Q: What does derived from HSE06, and from the study of a defect (r2SCAN, against HSE06's band edges) give for interstitial H in B3Be4CsO9 (space group Pnma)?
A: The ΔE_f(H⁺) for E_F at the donor level of hydrogen is 1.99 eV.